Computed values

We ran LAK on r2SCAN geometries on a Zn atom (bonded to 4 O; 3.04 Å from the defect) at interstitial H (charge -1; as a hydroxyl; nearest metals Zn at 2.5 Å, In at 2.7 Å, In at 2.9 Å, Zn at 3.0 Å and In at 3.4 Å) in amorphous InGaZnO4 of low density (5.24 g/cm³) (remark: such values missed their lab check; a learned potential made the glass; the structure isn't a minimum in HSE06; it may ionize in a larger cell; metals trap two of the electrons, and in HSE06 such forms are almost never as stable as charge +1) and found that its ⁶⁷Zn quadrupolar coupling constant C_Q is 33.0 MHz.